First-principles data

monoclinic MgH4C4O6 (110) (C2/c, monoclinic), terminated by H over O, from the bulk band edges | DFT-HSE06 | electron affinity (EA) 2.1 eV
chalcopyrite AgGaS2 (I-42d), (102) surface, ending in S over Ag2Ga2S2, from the bulk band edges | DFT-HSE06 | electron affinity (EA) 4.3 eV
Bi2P4O13 (C2/c), (20-1) surface, ending in O over O and 2 O, from the bulk band edges | DFT-HSE06 | electron affinity (EA) 3.2 eV
Y6CrGe2S14 (P1), (001) surface, ending in S over S, Y, GeS, S, Y, YS, 2 S and Cr, from the bulk band edges | DFT-HSE06 | electron affinity (EA) 3.6 eV
orthorhombic AlYO3 (010) (Cmcm, orthorhombic), terminated by 2 Al over 2 O, from the bulk band edges | DFT-r2SCAN | electron affinity (EA) 2.1 eV
triclinic Y11Gd5O24 (001) (P1, triclinic), terminated by YO2 over Y2O2, from the bulk band edges | DFT-HSE06 | electron affinity (EA) 0.5 eV
orthorhombic BiSbS3 (201) (Pnma, orthorhombic), terminated by S over Bi, from the bulk band edges | DFT-HSE06 | electron affinity (EA) 4.2 eV
Ba3VO5 (I4/mcm), (101) surface, ending in half a plane of O over O and Ba, from the bulk band edges | r²SCAN+U | electron affinity (EA) 1.5 eV
monoclinic CdMg2Se3 (33-1) (Cc, monoclinic), terminated by CdMg2Se3 over CdMg2Se3, from the bulk band edges | DFT-HSE06 | electron affinity (EA) 3.8 eV
tetragonal Cd4TeSeS2 (110) (I-42m, tetragonal), terminated by Cd over 2 S, from the bulk band edges | r²SCAN+rVV10 | electron affinity (EA) 4.7 eV
pre-perovskite PbTiO3 (I4/m), (110) surface, ending in Pb over O, from the bulk band edges | DFT-HSE06 | electron affinity (EA) 2.0 eV
orthorhombic MgSrBaAsP (010) (Cmc21, orthorhombic), terminated by Ba over P, from the bulk band edges | DFT-HSE06 | electron affinity (EA) 1.3 eV
RbO3 (P21/c), (010) surface, ending in O over O and Rb2O2, from the bulk band edges | DFT-HSE06 | electron affinity (EA) 3.1 eV
popovite (Cu5O10As2), (001) surface, terminated by Cu over O, from the bulk band edges | DFT-HSE06 | electron affinity (EA) 4.3 eV
monoclinic Y13La3O24 (001) (C2, monoclinic), terminated by YO2 over Y2O, YO2 and O, from the bulk band edges | DFT-r2SCAN | electron affinity (EA) 0.9 eV
monoclinic InF2 (111) (C2/c, monoclinic), terminated by F over F and F, from the bulk band edges | DFT-r2SCAN | electron affinity (EA) 4.2 eV